First-principles data

Cd5S2Se2Te [No. 119] / r²SCAN / conduction-band effective mass 0.11 m₀
Hg4Se3S [No. 215] / Stillinger-Weber (force field) / elastic-constant Debye temperature TD 173.9 K
Ga4InP5 [No. 44] / GGA-PBE / frequency of the lowest Γ-point optical mode (negative values denote imaginary frequencies) 67.55 1/cm
RuHfBa2O6 [No. 123] / GGA-PBEsol (remark: not the ground state) / N(E) within ~0.4 eV of EF 0.361 states/eV per atom / spin polarization near the Fermi level -2.12 % / largest on-site spin moment 0.903 μB
BiAl3O6 [No. 146] / MACE-MPA-0 (machine-learned potential) / C44 70.43 GPa / maximum phonon frequency at Γ (simulation cell) 724.3 1/cm / νH 0.290 / speed of sound (longitudinal, polycrystalline) 6.740 km s⁻¹ / transverse wave speed cT in a polycrystalline solid 3.667 km s⁻¹ / elastic-constant Debye temperature TD 559.5 K
WCrAl10 [P312], Ga substituting for Al (site 2 of 5), 1 in 30 / r²SCAN / N(E) within ~0.4 eV of EF 0.224 states/eV per atom
InS, Ge substituting for In in a sheet, 25% Ge / GGA-PBEsol (remark: doubtful) / work function φ 4.4 eV
Ni2P [P31m], neutral Ni vacancy (4-fold site), 27-atom cell, P-rich / r²SCAN (remark: doubtful: it includes the strain energy of another functional's geometry) / E_form 0.3 eV
NbTaVC3 [No. 2], neutral carbon vacancy defect (next to 2 Nb, 1 Ta and 3 V), supercell of 24 atoms / GGA-PBEsol / mean outward relaxation of the nearest neighbours around the defect 0.085 Å / largest displacement magnitude among host-lattice atoms 0.134 Å
VTiTe4 [No. 10], two-dimensional crystal, layer number N = 1 / rVV10 / work function φ 5.0 eV
Sb2Se3 [No. 62], two-dimensional crystal, layer number N = 1 / r2SCAN+D4 / E_vac − E_CBM 4.3 eV; vs experiment: Sb2Se3 (Pnma): electron affinity = 4.15 eV
RhCoAs [Pnma], (010) surface, 3.8 Å film / GGA-PBE / net magnetic moment μ 0.6 μB/atom
Ba4ICl7 [Pm], neutral H interstitial, 24-atom cell, from the pure elements / PBE+D3 (remark: doubtful: it includes the strain energy of another functional's geometry) / E_form 2.3 eV
hafnon (HfSiO4), nitrogen-for-oxygen substitution, 1 in every 24 substituted / GGA-PBE / cell spin magnetic moment 1 μB / largest on-site spin moment 0.493 μB
Sc2AgNaTeSe3 [No. 47] / GGA-PBEsol / average volume per atom 22 Å3/atom
rock-salt YN [Fm-3m], (110) surface, 5.1 Å film / GGA-PBE (remark: doubtful: it includes the strain energy of another functional's geometry) / surface energy γ 2.5 J/m²